crystal, symmetry, theory, remark, electrical resistivity at 300 K [uOhm cm]
Sc3ZnO, "P63/m, hexagonal", r²SCAN, doubtful, 174.3
Ba2GaO4, I4/mmm, r²SCAN, doubtful, 91.0
dimagnesium germanide, "P-62m, hexagonal", PBEsol, -, 40.3
NbPdGa, "P-6m2, hexagonal", r²SCAN, -, 93.5